| Compound | System | Method | Remark | Result |
|---|---|---|---|---|
| SiO$_2$(101) (α-cristobalite, single SiOH: 4.9 nm⁻²) | Cl atom (bonded to Ta; Cl-Ta 2.35 Å; one of 4 alike) of intact adsorbed TaCl5, coverage 0.61 per nm² | PBEsol ΔSCF on r²SCAN+rVV10 geometries | not checked against measurements | core-level Cl 2p3/2 binding-energy shift (relative to Cl bonded to Ta in gaseous TaCl5, 2.27 Å from its heavy neighbour) -1.50 eV |
| Si(111):F with a single F on every topmost Si atom | Cl atom (bonded to Si of the surface) of reacted HfCl4 (split into Cl3FHf (with F from the slab, on F) and Cl (on Si)), coverage 0.87 per nm² | r²SCAN ΔSCF on r²SCAN+rVV10 geometries | not checked against measurements; an idealized termination; other products may be lower | core-level Cl 2p3/2 binding-energy shift (relative to Cl bonded to Hf in gaseous HfCl4) -0.77 eV; initial-state part of the Cl 2p3/2 shift (relative to Cl bonded to Hf in gaseous HfCl4) 1.06 eV; final-state (screening) part of the Cl 2p3/2 shift (relative to Cl bonded to Hf in gaseous HfCl4) -1.83 eV |